crystal; symmetry; theory; result
C₁₀H₈CdN₂O₂S₂; P2₁/c; r2SCAN+rVV10; "average Bader volume per N atom 9.6 Å^3; average Bader volume per H atom 6.1 Å^3; average Bader volume per Cd atom 16.5 Å^3; average Bader volume per C atom 10.7 Å^3; average Bader volume per O atom 15.0 Å^3; average Bader volume per S atom 27.6 Å^3"
Li2RhH4; I4/mmm; DFT-r2SCAN; "average Bader volume per Li atom 3.6 Å^3; average Bader volume per Rh atom 19.0 Å^3; average Bader volume per H atom 8.1 Å^3"
Li₄PdZrO₆; C2; DFT-r2SCAN; "average Bader volume per Li atom 3.0 Å^3; average Bader volume per Pd atom 10.8 Å^3; average Bader volume per Zr atom 9.8 Å^3; average Bader volume per O atom 13.7 Å^3"
V₃Sb₂; C2/m; DFT-r2SCAN; "average Bader volume per V atom 12.5 Å^3; average Bader volume per Sb atom 28.1 Å^3"
CaCo₂SiB; I4mm; DFT-r2SCAN; "average Bader volume per Ca atom 12.6 Å^3; average Bader volume per Co atom 13.3 Å^3; average Bader volume per Si atom 17.1 Å^3; average Bader volume per B atom 12.1 Å^3"
HfMoN2; Pnma; DFT-r2SCAN; "average Bader volume per Hf atom 10.4 Å^3; average Bader volume per Mo atom 12.2 Å^3; average Bader volume per N atom 10.4 Å^3"
NbOBr₃; P4̄2₁m; r2SCAN+rVV10; "average Bader volume per Nb atom 11.3 Å^3; average Bader volume per O atom 14.7 Å^3; average Bader volume per Br atom 34.7 Å^3"
KTlMgBr6; P-31c; r2SCAN+rVV10; "average Bader volume per K atom 22.0 Å^3; average Bader volume per Tl atom 19.5 Å^3; average Bader volume per Mg atom 5.9 Å^3; average Bader volume per Br atom 40.5 Å^3"
V₂Co₃Ni₃; Pmmm; DFT-r2SCAN; "average Bader volume per V atom 9.1 Å^3; average Bader volume per Co atom 11.5 Å^3; average Bader volume per Ni atom 11.6 Å^3"
Ca₃AuZn₂; P4/mmm; DFT-r2SCAN; "average Bader volume per Ca atom 14.8 Å^3; average Bader volume per Au atom 34.8 Å^3; average Bader volume per Zn atom 32.4 Å^3"
AgPd2O3; P-3m1; DFT-r2SCAN; "average Bader volume per Ag atom 18.5 Å^3; average Bader volume per Pd atom 13.2 Å^3; average Bader volume per O atom 11.7 Å^3"
Hf2CrAl3; P63/mmc; DFT-r2SCAN; "average Bader volume per Hf atom 17.3 Å^3; average Bader volume per Cr atom 17.9 Å^3; average Bader volume per Al atom 16.8 Å^3"
SrLa2GaN; P4/mmm; r2SCAN+rVV10; "average Bader volume per Sr atom 19.7 Å^3; average Bader volume per La atom 25.7 Å^3; average Bader volume per Ga atom 44.1 Å^3; average Bader volume per N atom 15.9 Å^3"
Np₂H₂BrCl₃; Pm; r2SCAN+rVV10; "average Bader volume per Np atom 19.5 Å^3; average Bader volume per H atom 7.1 Å^3; average Bader volume per Br atom 33.4 Å^3; average Bader volume per Cl atom 29.2 Å^3"
ErMgSn; I4/mmm; DFT-r2SCAN; "average Bader volume per Er atom 19.1 Å^3; average Bader volume per Mg atom 10.0 Å^3; average Bader volume per Sn atom 45.0 Å^3"
C15 Laves phase BaPd₂; Fd3̄m; DFT-r2SCAN; "average Bader volume per Ba atom 23.1 Å^3; average Bader volume per Pd atom 20.6 Å^3"
SrAgGaF₆; P3̄1c; DFT-r2SCAN; "average Bader volume per Ag atom 21.0 Å^3; average Bader volume per Sr atom 18.0 Å^3; average Bader volume per Ga atom 6.5 Å^3; average Bader volume per F atom 14.3 Å^3"
LaMgCdGe₂; I4̄m2; DFT-r2SCAN; "average Bader volume per La atom 24.4 Å^3; average Bader volume per Mg atom 6.8 Å^3; average Bader volume per Cd atom 24.6 Å^3; average Bader volume per Ge atom 28.7 Å^3"
HfNiCuZn; F4̄3m; DFT-r2SCAN; "average Bader volume per Hf atom 13.2 Å^3; average Bader volume per Ni atom 15.1 Å^3; average Bader volume per Cu atom 14.3 Å^3; average Bader volume per Zn atom 13.3 Å^3"
SrGaF5; P212121; DFT-r2SCAN; "average Bader volume per Sr atom 16.8 Å^3; average Bader volume per Ga atom 6.4 Å^3; average Bader volume per F atom 13.7 Å^3"
GdTiO₃Cl; C2/m; DFT-r2SCAN; "average Bader volume per Gd atom 15.1 Å^3; average Bader volume per Ti atom 7.0 Å^3; average Bader volume per O atom 13.8 Å^3; average Bader volume per Cl atom 27.9 Å^3"
La4Pt3Ag; Pmm2; DFT-r2SCAN; "average Bader volume per La atom 22.8 Å^3; average Bader volume per Pt atom 30.0 Å^3; average Bader volume per Ag atom 27.6 Å^3"
CaRh₂Al₂; P4/mbm; DFT-r2SCAN; "average Bader volume per Ca atom 12.5 Å^3; average Bader volume per Rh atom 25.7 Å^3; average Bader volume per Al atom 8.3 Å^3"
UCoAl; P-62m; DFT-r2SCAN; "average Bader volume per U atom 20.6 Å^3; average Bader volume per Co atom 19.8 Å^3; average Bader volume per Al atom 10.0 Å^3"